DFT results

* CdMg3Te4 (space group Pmm2): mBJ strong-absorption onset (α = 10 μm⁻¹) 3.471 eV, 589 nm reflectivity 17.69 %, index of refraction n for 589 nm light 2.452, extinction coefficient at 589 nm 0.000, index of refraction n for 193 nm light 2.155, extinction coefficient at 193 nm 2.227
* Be2MgS3 (space group Cc): DFT-r2SCAN strong-absorption onset (α = 10 μm⁻¹) 5.415 eV, 589 nm reflectivity 15.04 %, index of refraction n for 589 nm light 2.267, extinction coefficient at 589 nm 0.000, index of refraction n for 193 nm light 3.678, extinction coefficient at 193 nm 1.089
* ordered AlP0.4As0.6 (space group I-4m2): DFT-r2SCAN strong-absorption onset (α = 10 μm⁻¹) 3.565 eV, 589 nm reflectivity 26.11 %, index of refraction n for 589 nm light 3.090, extinction coefficient at 589 nm 0.001, index of refraction n for 193 nm light 1.444, extinction coefficient at 193 nm 2.944
* Pb3SnSSe3 (space group I4mm): DFT-r2SCAN strong-absorption onset (α = 10 μm⁻¹) 1.393 eV, 589 nm reflectivity 47.90 %, index of refraction n for 589 nm light 5.006, extinction coefficient at 589 nm 1.536, index of refraction n for 193 nm light 0.923, extinction coefficient at 193 nm 1.523